Computed values

- NO adlayer on Si-terminated Mo$_3$Si(110), slab area 1.35 × 10⁻¹⁴ cm² per cell: RPBE//rev-vdW-DF2 (remark: not checked against measurements) mean adsorption energy per adsorbate at 0.7 per nm² (negative values mean binding) -1.86 eV, mean adsorption energy per adsorbate at 3.0 per nm² (negative values mean binding) -1.83 eV, mean adsorption energy per adsorbate at 5.9 per nm² (negative values mean binding) -1.78 eV, mean adsorption energy per adsorbate at 8.9 per nm² (negative values mean binding) -1.50 eV
- an adlayer of CH3 on Si-terminated tetragonal MoSi2(112), 1.24 nm² cell: RPBE//rev-vdW-DF2 (remark: not checked against measurements; the surface itself rearranges) mean adsorption energy per adsorbate at 6.5 per nm² (negative values mean binding) -1.95 eV, mean adsorption energy per adsorbate at 8.1 per nm² (negative values mean binding) -1.70 eV, mean adsorption energy per adsorbate at 9.7 per nm² (negative values mean binding) -1.46 eV, mean adsorption energy per adsorbate at 10.5 per nm² (negative values mean binding) -1.33 eV, mean adsorption energy per adsorbate at 12.9 per nm² (negative values mean binding) -0.76 eV